[r2SCAN+rVV10] 1T-VSe2, uniaxial strain ε = -1% along [0001]: calculated band gap = 0.00 eV